DFT results

When O-vacancy defect near the interface of an amorphous La$_2$O$_3$ film on amorphous SiO$_2$ (2.9 Å from interface 2 in a-La$_2$O$_3$, coordinated by 4 La) is calculated with hybrid DFT (HSE06) (remark: one site in one model; the glass itself may hold the carrier; includes a wider rearrangement of the stack; the carrier is trapped on other atoms nearby; not converged with the cell's size; a lower structure may be missing; this method missed its lab check; includes rebonding), the charge transition level above the a-La$_2$O$_3$ VBM for +1 → +2, at the fixed geometry of the initial charge state is 2.72 eV, the reorganisation energy released in charge state +2 after vertical charge transition from +1 is 1.13 eV and the offset ΔQ of the potential energy minima in the configuration coordinate diagram, +2/+1 is 4.5 amu^½ Å.